First-principles data

compound & system & method & remark & result \\
\hline
O vacancy near the interface of HfO2/SiO2 on Si(001) (model 2) & 0.5 Å into the amorphous SiO2 from interface 1, the upper (001) face of Si against SiO2, total charge 0, reaction: Si-Si + H2O → Si-OH + H-Si & r2SCAN+rVV10 + transition-state theory with a kT/h prefactor & one path at one site in one model; the bonds that change differ from those named; not checked against measurements & log10(kf/s⁻¹) with zero-point energy correction at 125 °C -15.9; log10(kf/s⁻¹) with zero-point energy correction at 400 °C -3.9; log10 kr (s⁻¹, ZPE-corrected, T = 125 °C) -16.2; log10 kr (s⁻¹, ZPE-corrected, T = 400 °C) -4.1 \\
amorphous In-Ga-Zn oxide (In:Ga:Zn = 2:1:3) & O atom (bonded to 1 In and 2 Zn; 3.20 Å from the defect) at an O vacancy holding one H (charge -1; as H on metal; the missing O was bonded to 1 Ga and 3 Zn; nearest metals Ga at 1.8 Å, Zn at 1.9 Å, Zn at 2.5 Å, Zn at 2.9 Å and Zn at 3.3 Å) & r2SCAN meta-GGA & not checked against measurements; a learned potential made the glass; it may ionize in a larger cell; metals trap two of the electrons, and in HSE06 such forms are almost never as stable as charge +1; without the cell's charged background, about 0.2 eV higher per unit of positive charge; with the core hole its sign may differ & initial-state O 1s core-level binding energy shift relative to the O average in the defect-free film -0.24 eV; initial-state contribution to the O 1s binding energy shift, referenced to the same atom with no defect present -0.05 eV \\